Simulation summary

According to DFT (r2SCAN), HfTi₆Sn₄ (101̄1) in R3̄m (top layer a half-occupied layer of Hf, then TiSn) has a surface energy σ of 1.53 J m-2. According to hybrid DFT (HSE06), a defect pair of substitutional S on the As site and substitutional C on the As site in gallium monoarsenide (GaAs) (remark: shallow levels aren't counted) has a sole stable charge state q of 0 e.